- amorphous SiO2 with 4.1 Si-CH3 per nm², etch step (*O)3Si(CH3) + H2O(g) → (*O)3Si(OH) + CH4(g) (H2O replacing CH3), at the Si that starts bonded to O at 1.61, O at 1.64, O at 1.66 and C at 1.84 Å, whose 1.84 Å bond breaks, 1.45 nm² cell: r2SCAN+rVV10 (remark: one patch of a glass that a learned potential made; one site of one small amorphous model; charges from the smooth valence density) Bader charge on the reacting Si in the TS 3.17 e, Bader charge on the reacting C in the TS -0.58 e, Bader charge on the reacting O in the TS -1.37 e, Bader charge on the reacting H in the TS 0.53 e